Computed values

CuSnO₂ (space group P4mm, no. 99), at 2 GPa by r2SCAN+D3(BJ) → electronic DOS in a window of about ±0.2 eV centered on the Fermi energy 0.387 states/eV per atom, ⟨v_F⟩ 3.815 10⁵ m/s
ordered Sn₀.₅Ge₀.₂₅Si₀.₂₅ (space group Pmm2, no. 25), uniaxially strained by -0.5% along [001] by PBE (remark: doubtful) → electronic DOS in a window of about ±0.2 eV centered on the Fermi energy 0.076 states/eV per atom
L12 Pt3Zn (space group Pm-3m) by BLYP (remark: doubtful) → electronic DOS in a window of about ±0.2 eV centered on the Fermi energy 0.995 states/eV per atom
TiCo3 (space group I4/mmm) by PBEsol → electronic DOS in a window of about ±0.2 eV centered on the Fermi energy 1.267 states/eV per atom, ⟨v_F⟩ 2.171 10⁵ m/s, spin polarisation of the electronic states near the Fermi level -67.79 %, maximum site-projected spin moment 1.190 Bohr magnetons
Ge₂Pb₃C₃Sn₂ (space group R3m, no. 160) by LDA → electronic DOS in a window of about ±0.2 eV centered on the Fermi energy 0.214 states/eV per atom
Na₆GeS (space group P-6m2, no. 187) by LDA → electronic DOS in a window of about ±0.2 eV centered on the Fermi energy 0.280 states/eV per atom
WSnSe₄ (space group P-6m2, no. 187) by PBE+D3(BJ) → electronic DOS in a window of about ±0.2 eV centered on the Fermi energy 0.295 states/eV per atom, isotropically averaged Drude plasma energy 1.983 eV, Drude ħω_p (ab-plane component) 2.362 eV, Drude plasma frequency for light polarized along c 0.798 eV, ρ_0λ averaged over transport directions 43.38 10⁻¹⁶ Ω m², basal-plane resistivity scaling figure of merit (ρ_0λ) 30.56 10⁻¹⁶ Ω m²
In3Te2S (space group P-3m1) by r2SCAN → electronic DOS in a window of about ±0.2 eV centered on the Fermi energy 0.432 states/eV per atom
CoNiCu₂ (space group P4mm, no. 99) by r2SCAN → electronic DOS in a window of about ±0.2 eV centered on the Fermi energy 0.626 states/eV per atom, ⟨v_F⟩ 3.935 10⁵ m/s, spin polarisation of the electronic states near the Fermi level -57.83 %, maximum site-projected spin moment 1.877 Bohr magnetons
ordered Ta₀.₅Nb₀.₅N (space group P-6m2, no. 187), ε_biax = +3% in the (0001) plane, all other strains zero by rev-vdW-DF2 → electronic DOS in a window of about ±0.2 eV centered on the Fermi energy 0.215 states/eV per atom, ⟨v_F⟩ 4.602 10⁵ m/s
FeCo₂Pt (space group Fm-3m, no. 225), same cell size and shape as FeCo₂Ge by LDA → electronic DOS in a window of about ±0.2 eV centered on the Fermi energy 1.561 states/eV per atom, ⟨v_F⟩ 2.144 10⁵ m/s, spin polarisation of the electronic states near the Fermi level -47.12 %, maximum site-projected spin moment 2.428 Bohr magnetons
B2 NiAl (space group Pm-3m) by PBE → electronic DOS in a window of about ±0.2 eV centered on the Fermi energy 0.425 states/eV per atom, ⟨v_F⟩ 7.260 10⁵ m/s, isotropic shear modulus μ (Hill approximation) 71.82 GPa, VRH-averaged elastic modulus E 187.3 GPa, elastic stiffness constant C11 204.8 GPa, elastic stiffness constant C12 136.5 GPa [measured: shear modulus 71.5 GPa (B2, 298 K), Young's modulus 206 GPa (B2), C11 212 GPa, C12 143 GPa (B2, single crystal, 298 K)]